With r²SCAN, we obtain for PtCaH6 [P6_3mc, hexagonal] a bulk modulus K of 34 GPa.

With r²SCAN, we obtain for InScN [P3m1, trigonal] a formation energy per atom of -1.08 eV/atom.

Calculations on MoAu2Pd2Te5 [P312, trigonal] with r2SCAN+rVV10 yield a net magnetization of 0.00 μB per atom.

With r²SCAN, we obtain for Cr3Ni3Pd [Amm2] a site magnetic moment (max.) of 2.85 Bohr magnetons, a magnetisation μ0M of 0.00 T and a magnitude of the spin polarization at the Fermi level of 0.00 %.

With r²SCAN, we obtain for SrRa3Si2O8 [C2/c, monoclinic] an atomic volume of 16.9 Å3/atom.

Calculations on GaLuO [Pc, monoclinic] with r²SCAN yield a calculated VBM–CBM gap of 0.00 eV.

With r²SCAN, we obtain for HfBaTe2 [P6_3/mmc, hexagonal] a formation energy per atom of -1.14 eV/atom.

With a learned potential, on a structure that the potential relaxed and DFT didn't, we obtain for Rb2Na2InTi4SbTe8 [P3m1] a mean atomic volume of the structure optimised with a machine-learned potential and not with DFT of 29.29 Å3/atom, a MLFF formation energy E_form of the MLFF-optimised structure without DFT re-optimisation of -0.816 eV/atom and an energy relative to competing phases from a machine-learning potential, on a geometry optimized with the potential but not with DFT of 86 meV atom⁻¹.

Calculations on AlCr3C2 [P6_3/mmc, hexagonal] with r²SCAN yield a site magnetic moment (max.) of 1.80 Bohr magnetons, a magnetisation μ0M of 0.42 T, a magnitude of the spin polarization at the Fermi level of 8 % and an E(lowest non-FM order) − E(FM) of -30 meV per magnetic atom.

With r2SCAN+rVV10, we obtain for NiAg4Te4 [P-1, triclinic] an atomic volume of 22.7 Å3/atom.

With r²SCAN, we obtain for Sc3O4 [C2/m, monoclinic] a net magnetization of 0.00 μB per atom.

With r2SCAN+rVV10, we obtain for TiInMn2Te5 [Pm, monoclinic] a net magnetization of 0.00 μB per atom.

Calculations on CuPt4Sb3 [R-3m, rhombohedral] with PET-MAD, harmonic, on a structure that the potential relaxed and DFT didn't yield a MLIP-predicted lowest ω_opt(Γ) (< 0 if imaginary) of 4 cm⁻¹, a highest Γ-point phonon frequency without LO-TO splitting (machine-learning potential) of 222 cm⁻¹, a lowest phonon frequency at cell-doubling wavevectors from a machine-learning potential (negative if imaginary) of -42 cm⁻¹, an imaginary soft-mode frequency from an ML potential (most negative value, 0 if none) of -42 cm⁻¹ and a phonon ω_max (MLIP) of 238 cm⁻¹.

Calculations on In2O (indium suboxide) [Imma, orthorhombic] with r²SCAN yield a formation energy per atom of -1.00 eV/atom.

Calculations on PtFeTe3 [Pc, monoclinic] (element: Fe) with r2SCAN, contact part yield a contact contribution to the magnetic hyperfine field at the Fe site of 10.1 T.

With r2SCAN+U, we obtain for VTiMnO4 [Imma, orthorhombic] a formation energy per atom of -2.65 eV/atom.